With PET-OMAD-S (machine-learned potential), we obtain for intermetallic NbTiMo4 [#35] (remark: without LO-TO splitting) a highest optical phonon frequency at Γ of 252 cm^-1.
Calculations on ordered SrS0.5Te0.5 [#123] with PBEsol (remark: without LO-TO splitting) yield a highest optical phonon frequency at Γ of 171 cm^-1.
With PET-OMat-S (machine-learned potential), we obtain for CuHg2BS4 [I-4] (-0.75% uniaxial strain along [100]) (remark: without LO-TO splitting) a highest optical phonon frequency at Γ of 587 cm^-1.
With PBEsol, we obtain for HfSi3C4 [#38] (remark: without LO-TO splitting) a highest optical phonon frequency at Γ of 843 cm^-1.
With PBEsol, we obtain for intermetallic TiCu3 [#59] (uniaxial ε_[100] = -1.5%, ε⊥ = 0) (remark: without LO-TO splitting) a highest optical phonon frequency at Γ of 288 cm^-1.
With LDA, we obtain for ditantalum silicide [#140] (+2.4% axial strain in the [100] direction) (remark: without LO-TO splitting) a highest optical phonon frequency at Γ of 455 cm^-1.
Calculations on Ca3GeO [#74] (+2.25% biaxial strain parallel to (001), zero out-of-plane strain) with PBEsol (remark: without LO-TO splitting) yield a highest optical phonon frequency at Γ of 359 cm^-1.
With r²SCAN, we obtain for molybdenum triboride [#166] (+2.4% biaxial strain parallel to (0001), zero out-of-plane strain) (remark: without LO-TO splitting) a highest optical phonon frequency at Γ of 858 cm^-1.
With PBEsol, we obtain for intermetallic Hf3NbPd2 [#99] (remark: without LO-TO splitting) a highest optical phonon frequency at Γ of 210 cm^-1.
With r²SCAN, we obtain for SrCaN4 [C2] (+2% uniaxial strain along [010]) (remark: without LO-TO splitting) a highest optical phonon frequency at Γ of 1598 cm^-1.
With PBEsol, we obtain for ordered YAl0.75Ga0.25O3 [#2] (remark: without LO-TO splitting) a highest optical phonon frequency at Γ of 701 cm^-1.
Calculations on BaCuAs (barium copper arsenide) [#187] with PET-OMAD-S (machine-learned potential) (remark: without LO-TO splitting) yield a highest optical phonon frequency at Γ of 185 cm^-1.